{"compound": "Rh at an Ta site in a-TaB2", "system": "site average", "method": "RPBE on r²SCAN geometries", "remark": "not checked against measurements; a learned potential made the glass; sites were chosen for an easy hop of the host's atom", "activation barrier for a jump into an adjacent vacant Ta site [eV]": 0.56}
{"compound": "Ir on Ta's site in amorphous Ta50N32O18", "system": "mean over sites", "method": "r²SCAN", "remark": "not checked against measurements; a learned potential made the glass; some hops end in hardly any well; other atoms move most in some hops; sites were chosen for an easy hop of the host's atom", "activation barrier for a jump into an adjacent vacant Ta site [eV]": 2.85}
{"compound": "Pd at an Ta site in a-TaN", "system": "site average", "method": "PBEsol on r²SCAN geometries", "remark": "not checked against measurements; a learned potential made the glass; some hops end in hardly any well; sites were chosen for an easy hop of the host's atom", "activation barrier for a jump into an adjacent vacant Ta site [eV]": 0.16}
{"compound": "Zn at an Ta site in a-Ta2N", "system": "site average", "method": "r²SCAN", "remark": "not checked against measurements; a learned potential made the glass; some hops end in hardly any well; only 1 site gave a value; sites were chosen for an easy hop of the host's atom", "activation barrier for a jump into an adjacent vacant Ta site [eV]": 0.46, "activation energy offset from tantalum self-diffusion by vacancy hopping (migration energy difference minus vacancy binding energy) [eV]": -0.58}
{"compound": "Ag at an Ta site in a-Ru37Ta37N26", "system": "site average", "method": "PBEsol on r²SCAN geometries", "remark": "not checked against measurements; a learned potential made the glass; only 2 sites gave a value; sites were chosen for an easy hop of the host's atom", "activation barrier for a jump into an adjacent vacant Ta site [eV]": 0.25}
{"compound": "W at an Ta site in a-Ta50Si20N30", "system": "site average", "method": "r²SCAN", "remark": "not checked against measurements; a learned potential made the glass; the electronic state varies in some hops; sites were chosen for an easy hop of the host's atom", "activation barrier for a jump into an adjacent vacant Ta site [eV]": 1.93, "activation energy offset from tantalum self-diffusion by vacancy hopping (migration energy difference minus vacancy binding energy) [eV]": 0.02}
{"compound": "B on Ta's site in amorphous Ru50Ta50", "system": "mean over sites", "method": "RPBE on r²SCAN geometries", "remark": "not checked against measurements; a learned potential made the glass; only 1 site gave a value; sites were chosen for an easy hop of the host's atom", "activation barrier for a jump into an adjacent vacant Ta site [eV]": 0.84}
{"compound": "Be at an Ta site in a-Ta2N", "system": "site average", "method": "RPBE on r²SCAN geometries", "remark": "not checked against measurements; a learned potential made the glass; sites were chosen for an easy hop of the host's atom", "activation barrier for a jump into an adjacent vacant Ta site [eV]": 0.74}
{"compound": "Cu on Ta's site in amorphous Ru37Ta37N26", "system": "mean over sites", "method": "r²SCAN", "remark": "not checked against measurements; a learned potential made the glass; some hops don't start from their lowest state; only 2 sites gave a value; sites were chosen for an easy hop of the host's atom", "activation barrier for a jump into an adjacent vacant Ta site [eV]": 0.32}
{"compound": "Si on Ta's site in amorphous Ru37Ta37N26", "system": "mean over sites", "method": "PBEsol on r²SCAN geometries", "remark": "not checked against measurements; a learned potential made the glass; only 2 sites gave a value; sites were chosen for an easy hop of the host's atom", "activation barrier for a jump into an adjacent vacant Ta site [eV]": 0.71}
{"compound": "Cu at an Ta site in a-Ta4N", "system": "site average", "method": "PBEsol on r²SCAN geometries", "remark": "not checked against measurements; a learned potential made the glass; sites were chosen for an easy hop of the host's atom", "activation barrier for a jump into an adjacent vacant Ta site [eV]": 0.54}